With PBE+D3(BJ), we obtain for the Br_S defect (next to 3 Ta) in WTaS4 (P-6m2) (1 in 16) an electronic density of states near the Fermi level (within about 0.4 eV) of 0.245 states/eV per atom.
Calculations on the Pb_Nb defect in Nb2TaC3 (P-3m1) (1 in 8) with r2SCAN (remark: doubtful: it includes the strain energy of another functional's geometry) yield a substitutional energy of 7.8 eV.
Calculations on the PdHf2(110) surface (I4/mmm) (11.5 Å film) with PW91 yield an electronic density of states near the Fermi level (within about 0.2 eV) of 0.785 states/eV per atom.
With r2SCAN, we obtain for the RuAsN(100) surface (Pmn2_1) (5.7 Å film) an ionization energy of 4.8 eV.